Simulation summary

Task: estimate the r2SCAN molecular dynamics result for one impact of a neutral 50 eV Ar atom on Cl-exchanged β-Si₃N₄(0001) (6.0 NH₂ and 6.0 NH per nm², 6.0 NH₂→Cl exchanges per nm²) (incidence along the surface normal, impact parameter 0.08 Å with respect to H at height 0.7 Å and 0.49 Å with respect to N at depth 0.1 Å, surface temperature 0 K, depth counted downward from the top host atom) (remark: one trajectory, not a mean).
Answer: gain in potential energy (at 0.8 fs) -0.02 eV, gain in potential energy (at 5 fs) 0.04 eV, gain in potential energy (at 9.2 fs) 0.45 eV, gain in potential energy (at 13.4 fs) 1.73 eV, gain in potential energy (at 17.6 fs) 5.30 eV and gain in potential energy (at 22.1 fs) 11.97 eV